- gas-phase proton-transfer reaction Al(C<sub>2</sub>H<sub>5</sub>)(CH<sub>3</sub>O)<sub>2</sub> + CH<sub>3</sub>OH → Al(CH<sub>3</sub>O)<sub>3</sub> + C<sub>2</sub>H<sub>6</sub>: PW6B95-D3(BJ)//ωB97X-D3(BJ) reaction enthalpy ΔH<sub>r</sub> (298 K) -137.7 kJ mol⁻¹
- gas-phase proton-transfer reaction TaBr<sub>3</sub>Cl<sub>2</sub> + HCl → TaBr<sub>2</sub>Cl<sub>3</sub> + HBr: PBE0-D3(BJ)//ωB97X-D3(BJ) (remark: the same calculation in ωB97M-V missed its lab check on transition metals' reaction enthalpies) reaction enthalpy ΔH<sub>r</sub> (298 K) -0.5 kJ mol⁻¹
- gas-phase ligand exchange between NbF<sub>5</sub> and SiCl(CH<sub>3</sub>)<sub>3</sub> to form NbClF<sub>4</sub> and SiF(CH<sub>3</sub>)<sub>3</sub>: r2SCAN-D4//ωB97X-D3(BJ) (remark: not checked against measurements) reaction enthalpy ΔH<sub>r</sub> (298 K) -12.2 kJ mol⁻¹
- the gas-phase protolysis HfCl4 + (CH3)2NNH2 → Hf(CH3N(CH3)NH)Cl3 + HCl: PBE0-D3(BJ)//ωB97X-D3(BJ) (remark: the same calculation in ωB97M-V missed its lab check on transition metals' reaction enthalpies) reaction enthalpy ΔH<sub>r</sub> (298 K) 14.2 kJ mol⁻¹
- gas-phase abstraction MoH2(EtCp)2 + O → MoH(EtCp)2 + OH: PBE0-D3(BJ)//ωB97X-D3(BJ) (remark: the same calculation in ωB97M-V missed its lab check on transition metals' reaction enthalpies) reaction enthalpy ΔH<sub>r</sub> (298 K) -152.1 kJ mol⁻¹
- gas-phase protolysis Pt(MeCp)(CH3)2Cl + HCl → Pt(MeCp)(CH3)Cl2 + CH4: ωB97M-V//ωB97X-D3(BJ) (remark: this method missed its lab check on transition metals' reaction enthalpies) reaction enthalpy ΔH<sub>r</sub> (298 K) -51.2 kJ mol⁻¹, reaction Gibbs free energy (T = 100 °C, p = 1 bar) -48.0 kJ mol⁻¹, reaction Gibbs free energy (T = 200 °C, p = 1 bar) -47.2 kJ mol⁻¹, reaction Gibbs free energy (T = 300 °C, p = 1 bar) -46.3 kJ mol⁻¹, reaction Gibbs free energy (T = 400 °C, p = 1 bar) -45.3 kJ mol⁻¹
- gas-phase proton-transfer reaction Zr(NH<sub>2</sub>)F<sub>3</sub> + NH<sub>3</sub> → Zr(NH<sub>2</sub>)<sub>2</sub>F<sub>2</sub> + HF: CCSD(T)//ωB97X-D3(BJ) (remark: the same calculation in ωB97M-V missed its lab check on transition metals' reaction enthalpies) reaction enthalpy ΔH<sub>r</sub> (298 K) 108.1 kJ mol⁻¹
- the gas-phase ligand exchange InHF2 + BH3 → InH2F + BH2F: ωB97M-V//ωB97X-D3(BJ) (remark: not checked against measurements) reaction enthalpy ΔH<sub>r</sub> (298 K) -96.1 kJ mol⁻¹, reaction Gibbs free energy (T = 100 °C, p = 1 bar) -99.1 kJ mol⁻¹, reaction Gibbs free energy (T = 200 °C, p = 1 bar) -99.8 kJ mol⁻¹, reaction Gibbs free energy (T = 300 °C, p = 1 bar) -100.3 kJ mol⁻¹, reaction Gibbs free energy (T = 400 °C, p = 1 bar) -100.9 kJ mol⁻¹
- gas-phase ligand exchange between W(CH<sub>3</sub>)Cl<sub>4</sub> and Al(CH<sub>3</sub>)<sub>3</sub> to form W(CH<sub>3</sub>)<sub>2</sub>Cl<sub>3</sub> and Al(CH<sub>3</sub>)<sub>2</sub>Cl: ωB97M-V//ωB97X-D3(BJ) (remark: not checked against measurements; strong spin-orbit coupling is left out) reaction enthalpy ΔH<sub>r</sub> (298 K) -72.5 kJ mol⁻¹, reaction Gibbs free energy (T = 100 °C, p = 1 bar) -73.6 kJ mol⁻¹, reaction Gibbs free energy (T = 200 °C, p = 1 bar) -74.3 kJ mol⁻¹, reaction Gibbs free energy (T = 300 °C, p = 1 bar) -75.1 kJ mol⁻¹, reaction Gibbs free energy (T = 400 °C, p = 1 bar) -75.8 kJ mol⁻¹
- gas-phase proton-transfer reaction Ta(CH<sub>3</sub>)<sub>2</sub>(NH<sub>2</sub>)Cl<sub>2</sub> + NH<sub>3</sub> → Ta(CH<sub>3</sub>)(NH<sub>2</sub>)<sub>2</sub>Cl<sub>2</sub> + CH<sub>4</sub>: r2SCAN-D4//ωB97X-D3(BJ) (remark: the same calculation in ωB97M-V missed its lab check on transition metals' reaction enthalpies) reaction enthalpy ΔH<sub>r</sub> (298 K) -107.9 kJ mol⁻¹
- oxo-transfer reaction RuH<sub>2</sub>(PF<sub>3</sub>)<sub>3</sub> + N<sub>2</sub>O → RuH<sub>2</sub>(O)(PF<sub>3</sub>)<sub>3</sub> + N<sub>2</sub> in the gas phase: r2SCAN-D4//ωB97X-D3(BJ) (remark: the same calculation in ωB97M-V missed its lab check on transition metals' reaction enthalpies; a species has a lower, rearranged form; a species is a high-lying triplet, not what would really form) reaction enthalpy ΔH<sub>r</sub> (298 K) -49.7 kJ mol⁻¹
- gas-phase protolysis TiCpCl2F + HF → TiCpClF2 + HCl: PW6B95-D3(BJ)//ωB97X-D3(BJ) (remark: the same calculation in ωB97M-V missed its lab check on transition metals' reaction enthalpies) reaction enthalpy ΔH<sub>r</sub> (298 K) -14.8 kJ mol⁻¹